Computed values

When the gas-phase reaction NiCl2(NCMe) → NiCl2 + MeCN (NCMe: acetonitrile) is calculated with ωB97M-V//PBE0-D3(BJ) (remark: this method missed its lab check), the bond-breaking enthalpy at 298 K is 86.2 kJ mol⁻¹, the Δ$_r$G (298 K, 1 bar) is 56 kJ mol⁻¹, the Δ$_r$G (500 K, 1 bar) is 34 kJ mol⁻¹ and the Δ$_r$G (700 K, 1 bar) is 12 kJ mol⁻¹.
When the gas-phase reaction InH2(OEt) → InH2 + OEt is calculated with PBE0-D3(BJ) (remark: not checked against measurements), the bond-breaking enthalpy at 298 K is 307.0 kJ mol⁻¹ and the molar reaction entropy Δ_rS_m at 298 K and 1 bar is 162 J/(mol K).